First-principles data

Q: What does r²SCAN give for FePtCoNi<sub>5</sub> [P4/mmm, tetragonal]?
A: The density of electronic states g(E) within roughly 0.2 eV on either side of the Fermi level is 0.887 states/eV per atom, the spin polarisation in the vicinity of the Fermi level is -67.40 % and the maximum spin magnetic moment on a single atom is 3.159 Bohr magnetons.

Q: What does r²SCAN give for AgZn<sub>2</sub>Ga [R3m, rhombohedral] (+2.25% shear strain between [1-100] and [11-20])?
A: The density of electronic states g(E) within roughly 0.2 eV on either side of the Fermi level is 0.263 states/eV per atom, the mean carrier speed at the Fermi energy is 10.36 10⁵ m/s, the strain-induced change in total energy is 0.483 meV atom⁻¹ and the shear component of the stress tensor is 0.368 GPa.

Task: estimate the optB86b-vdW result for Cu<sub>2</sub>Te<sub>2</sub>S [C2/m, monoclinic] (+3% biaxial strain in the (001) plane, other dimensions held).
Answer: density of electronic states g(E) within roughly 0.2 eV on either side of the Fermi level 0.460 states/eV per atom

Q: What does HSE06 give for MgCuGa [I4mm]?
A: The density of electronic states g(E) within roughly 0.2 eV on either side of the Fermi level is 0.253 states/eV per atom and the mean carrier speed at the Fermi energy is 11.53 10⁵ m/s.

Q: What does HSE06 give for MgIr2Sn2 [P-3m1] (-0.75% biaxial strain in the (11-20) plane)?
A: The density of electronic states g(E) within roughly 0.2 eV on either side of the Fermi level is 0.318 states/eV per atom, the strain-induced change in total energy is 1.794 meV atom⁻¹ and the average in-plane normal stress (+ tensile, − compressive) is -2.137 GPa.

Q: What does HSE06 give for Hf<sub>2</sub>ZrVN<sub>4</sub> [P3m1, trigonal] (on the lattice of Hf2ZrTaN4)?
A: The density of electronic states g(E) within roughly 0.2 eV on either side of the Fermi level is 0.334 states/eV per atom.

Q: What does r²SCAN give for NbWB<sub>2</sub> [Pmc2<sub>1</sub>, orthorhombic]?
A: The density of electronic states g(E) within roughly 0.2 eV on either side of the Fermi level is 0.362 states/eV per atom.

Task: estimate the HISS result for Ta<sub>2</sub>AsP [Imm2, orthorhombic].
Answer: density of electronic states g(E) within roughly 0.2 eV on either side of the Fermi level 0.073 states/eV per atom

Q: What does LDA (VWN) give for PtFe<sub>2</sub>Ni [R-3m, rhombohedral]?
A: The density of electronic states g(E) within roughly 0.2 eV on either side of the Fermi level is 0.984 states/eV per atom, the mean carrier speed at the Fermi energy is 3.251 10⁵ m/s, the spin polarisation in the vicinity of the Fermi level is -61.68 % and the maximum spin magnetic moment on a single atom is 2.707 Bohr magnetons.

Task: estimate the LDA result for Ga5N4As [Imm2].
Answer: density of electronic states g(E) within roughly 0.2 eV on either side of the Fermi level 0.060 states/eV per atom

Task: estimate the LDA result for Y<sub>2</sub>Si<sub>3</sub>Al<sub>3</sub> [Pmmm, orthorhombic] (on the lattice of Y2Ga3Al3).
Answer: density of electronic states g(E) within roughly 0.2 eV on either side of the Fermi level 0.456 states/eV per atom

Task: estimate the optB88-vdW result for NbPdGe [P-62m, hexagonal].
Answer: density of electronic states g(E) within roughly 0.2 eV on either side of the Fermi level 0.888 states/eV per atom